Simulation summary

r2SCAN+rVV10 run on Ag2MnSnTe4 (space group I-42m) finished: magnetic moment = 0.0 μB per atom
r2SCAN+rVV10 run on Cs2 Gd1 S4 Y1 (space group P3̄m1) finished: magnetic moment = 0.0 μB per atom
r2SCAN run on Cd1 O4 Pu1 (space group Cmmm) finished: magnetic moment = 0.0 μB per atom
r2SCAN run on V1 Zn1 Zr2 (space group P4/mmm) finished: magnetic moment = 0.0 μB per atom
r2SCAN run on As2 F2 O1 Sr2 Ti2 (space group I4/mmm) finished: magnetic moment = 0.0 μB per atom
r2SCAN run on Ca2 Fe1 N2 (space group C2/m) finished: magnetic moment = 0.0 μB per atom
r2SCAN+rVV10 run on Cr1 Cs2 S4 V1 (space group Fddd) finished: magnetic moment = 0.6 μB per atom
r2SCAN run on Mn1 Ni3 (space group P6₃/mmc) finished: magnetic moment = 1.4 μB per atom; vs measured: Mn1 Ni3 (Cu3Au(L1_2) type, ordered, Pm-3m): saturation moment per atom 1.1 μB (extrapolated to 0 K, highest reported value)
r2SCAN+U run on Cu1 Mn1 O8 Se2 (space group C2/m) finished: magnetic moment = 0.0 μB per atom
r2SCAN+rVV10 run on Au1 Bi2 Cu1 Eu2 (space group P3m1) finished: magnetic moment = 2.3 μB per atom
r2SCAN+rVV10 run on Cr1 P2 Rb1 S6 Se1 (space group C2) finished: magnetic moment = 0.0 μB per atom
r2SCAN+U run on MgMn2O4 (space group Cc) finished: magnetic moment = 0.0 μB per atom; vs measured: MgMn2O4 (phase not stated): saturation moment per atom 0.029 μB (4.2 K, approximate)
r2SCAN+rVV10 run on Cs1 Na1 Np1 Te3 (space group P2₁/m) finished: magnetic moment = 0.0 μB per atom
r2SCAN run on Mg1 Pa8 S17 (space group C2/m) finished: magnetic moment = 0.3 μB per atom
r2SCAN+rVV10 run on Br6 Ca1 In1 Pu1 (space group P3̄1c) finished: magnetic moment = 0.6 μB per atom
r2SCAN run on Co1 Ga1 Ti1 (space group R3m) finished: magnetic moment = 0.0 μB per atom